When a carbon substitutional on oxygen (C_O) in ZnO (zinc oxide) (spin state with total moment 2 μB for defect charge 0 and 1 μB for defect charge -1) is calculated with DD-r2SCAN, the (0/-1) CTL above the VBM is 2.70 eV and the (0/-1) CTL below the CBM is 0.65 eV.
We ran G0W0 from r2SCAN + r2SCAN relaxation energies on a calcium substitutional on boron (Ca_B) in cubic BAs (F-43m) (remark: not converged with the cell's size; not checked against measurements) and found that its (+1/0) CTL above the VBM is 0.48 eV and its (0/-1) CTL above the VBM is 0.86 eV.